| crystal | space group | theory | result |
|---|---|---|---|
| K2TlTaTe4 | I-4 | r²SCAN+rVV10 | computed lowest direct bandgap 1.45 eV; computed E_gap with SO coupling 1.18 eV |
| orthorhombic Rb3NaS2 | Ibam, No. 72 | r²SCAN+rVV10 shifted to the HSE06 gap | RI at 589 nm (along a) 1.93; refractive index along the b axis at 589 nm 1.92; refractive index for 589 nm light polarised parallel to the c-axis 1.89 |
| Hg2BrF3 | C2/m | r²SCAN+rVV10 | effective hole mass 9° away from the [10−1] direction 3.2 m₀; hole effective mass along the b axis 4.2 m₀; effective hole mass 15° away from the [101] direction 5.8 m₀ |
| monoclinic Ba4SI4 | C2/m, No. 12 | r²SCAN+rVV10 | abs. cross section per particle volume (small sphere in water, 400–700 nm) 6.1 μm²/μm³; abs. cross section per particle volume (small sphere in water, 700–1350 nm) 27 μm²/μm³ |
| tetragonal Y5AgGa2 | I4/mcm, No. 140 | r2SCAN | unscreened intraband plasma energy 1.64 eV; energy of the lowest plasmon mode 12.85 eV; negative of the ratio of the real to the imaginary part of the permittivity at 633 nm 0.74; solar-weighted absorptance of an optically thick sample 42 %; visible light transmittance of a 10 nm film 45 %; hyperbolic bandwidth 0.00 eV |
| orthorhombic CdB5O7F3 | Cmc21, No. 36 | r²SCAN shifted to the HSE06 gap | RI at 589 nm (along a) 1.60; refractive index along the b axis at 589 nm 1.54; refractive index for 589 nm light polarised parallel to the c-axis 1.58 |
| orthorhombic Y6Pd5Pt | Cmmm, No. 65 | r2SCAN | number of 4d electrons per yttrium atom in filled states 2.0; band center ε_4d − E_F of occupied Y states -2.57 eV; number of 4d electrons per palladium atom in filled states 9.3; band center ε_4d − E_F of occupied Pd states -3.41 eV; number of 5d electrons per platinum atom in filled states 9.0; band center ε_5d − E_F of occupied Pt states -3.64 eV |
| monoclinic Ti4Mo2C3P3 | C2/c, No. 15 | r2SCAN | stiffness coefficient c46 -0.3 GPa |